Computed values

crystal; symmetry; case; functional; strain energy [meV/atom]; mean in-plane stress (negative in compression) [GPa]
ZrTiO₄; Pmma; (001) biaxial strain, ε = -4.5%; rigid-ion Morse (force field); 66.84; -18.35